With RPBE//r²SCAN+rVV10, we obtain for the etch step (*Si)2Si(OH)2 + H2O(g) + NH3(g) → (*Si)Si(OH)3 + *SiH + NH3(g) (H2O breaking the Si-Si back bond, with NH3 as the proton's relay; once the site has reacted with 1 H2O) on Si(111) whose top-layer Si atoms each carry one H (surface area of 1.15 nm² per cell) (remark: not checked against measurements) a co-adsorption energy of both molecules before reaction (negative if bound) of -0.43 eV, a reaction energy (from the separated reactants to the separated products) of -0.26 eV, a reaction energy (from the separated reactants to the adsorbed products, before desorption) of -0.53 eV and a desorption energy of the gaseous product of 0.27 eV.
Calculations on the etch step (*N)2(*NH)SiH + HF(g) + H2O(g) → (*N)2SiHF···*NH2 + H2O(g) (HF adding across the Si-N back bond (to *NH), with H2O as the proton's relay) on (0001)-oriented β-Si$_3$N$_4$ covered by NH$_2$ and NH species at respective areal densities of 6.0 and 6.0 per nm² (simulation cell of 1.50 nm²) with r²SCAN+rVV10 (remark: not checked against measurements) yield a co-adsorption energy of both molecules before reaction (negative if bound) of -1.20 eV, a reaction energy (from the separated reactants to the separated products) of -0.09 eV, a reaction energy (from the separated reactants to the adsorbed products, before desorption) of -0.76 eV and a desorption energy of the gaseous product of 0.68 eV.